Calculated properties

Formula	Symmetry	Case	Functional	Remark	Workfunction [eV]	expt.
Ca₄In₂O(001) surface	I4₁/amd, No. 141	20.5 Å film	GGA-PBEsol	-	3.3	-
Ba₃Au₂Ge₄(001) surface	C2/m, No. 12	9.0 Å film	HSE06 hybrid DFT	-	3.3	-
TaRu₃Co₂Al₄(010) surface	Amm2, No. 38	6.3 Å film	r2SCAN meta-GGA	doubtful	4.8	-
FeB-type titanium monosilicide(110) surface	Pnma, No. 62	6.3 Å film	GGA-PBEsol	-	4.1	-
CaC2-type cerium dicarbide(110) surface	-	15.7 Å film	MS1	-	2.4	CeC2 (I4/mmm): work function 2.49 eV
β-niobium hemicarbide(112̄0) surface	-	8.1 Å film	HISS	-	3.2	-
MoRuNi	-	(010) film, about 8 Å thick (on the ordered crystal's own axes), with Ir for the outermost Ni	GGA-PBEsol	-	5.2	-
MgZrRh(001) surface	Pnma, No. 62	4.1 Å film	r2SCAN meta-GGA	-	2.8	-
RuRh₂Pd(110) surface	P4/mmm, No. 123	7.6 Å film	optB88-vdW	-	5.1	-
La3Au2As4	-	(010) film, about 8 Å thick (on the ordered crystal's own axes), with P for the outermost As	HSE12+SOC	doubtful: this k-mesh is coarse for a metal	3.8	-
Fe₅CoNi₄	-	(110)-oriented film, about 8 Å thick ({310} on the underlying tetragonal axes), with Mn for the outermost Fe	r2SCAN meta-GGA	-	3.9	-
VSnS₂Se₂	Pm, No. 6	two-dimensional crystal, 2 layers	r2SCAN+D3(BJ)	doubtful	6.0	-
RhInBi	F-43m	(110) surface, 16.0 Å film	SG4	-	4.2	-
SrAuIn(100) surface	Pnma, No. 62	3.8 Å film	HSE06 hybrid DFT	-	3.3	-
CoPtSe₄	-	Ga-on-Co substitution in a sheet, 1 in 6	HSEsol	-	6.1	-
W5Ag	Cmmm	(010) surface, 13.9 Å film	mBEEF	-	4.3	-
Cu₂Al(001) surface	I4₁/amd, No. 141	5.6 Å film	HSE06 hybrid DFT	-	4.4	-
Zr₂NbIn(110) surface	P4/mmm, No. 123	5.0 Å film	GGA-PBEsol	-	4.2	-
Ti2CuAl3	P63/mmc	(10-10) surface, 4.4 Å film	r2SCAN meta-GGA	-	4.1	-
Sc₄InAl	-	(112̄0)-oriented film, about 7 Å thick	HSE06 hybrid DFT	doubtful: this k-mesh is coarse for a metal	3.9	-
MoIr8	I4/mmm	(100) surface, 16.3 Å film	SG4	-	4.7	-
Y₃AlSe₂(001) surface	Immm, No. 71	12.7 Å film	HSE06 hybrid DFT	doubtful	2.7	-
ZrNiCuAl	P-6m2	(11-20) surface, 8.3 Å film	optPBE-vdW	-	4.4	-
NbIr	Pmma	(100) surface, 6.8 Å film	rev-vdW-DF2	-	4.9	-